r2SCAN run on trigonal YScCu2Ge2 (#156) (remark: without LO-TO splitting) finished: highest Γ-point phonon frequency = 257 cm-1
r2SCAN run on trigonal InAlPSb (#156) (remark: without LO-TO splitting) finished: highest Γ-point phonon frequency = 408 cm-1
HSE06 run on Ag2ZnSnS4 (I-42m), -1% biaxial strain in the (110) plane (remark: without LO-TO splitting) finished: highest Γ-point phonon frequency = 349 cm-1
HISS run on L12 Ag3In, +1.12% shear strain between [001] and [110] (remark: without LO-TO splitting) finished: highest Γ-point phonon frequency = 148 cm-1
SevenNet-l3i5 (machine-learned potential) run on cubic TiV4W (#216), -1% biaxial strain in the (001) plane (remark: without LO-TO splitting) finished: highest Γ-point phonon frequency = 289 cm-1
PET-MAD-S 1.6 (machine-learned potential) run on cubic Rb4AuCl3 (#221) (remark: without LO-TO splitting) finished: highest Γ-point phonon frequency = 117 cm-1
rev-vdW-DF2 run on rock salt barium monotelluride, +1.5% biaxial strain in the (110) plane (remark: without LO-TO splitting) finished: highest Γ-point phonon frequency = 95 cm-1
r2SCAN run on tetragonal CdHgZn2S4 (#111) (remark: without LO-TO splitting) finished: highest Γ-point phonon frequency = 306 cm-1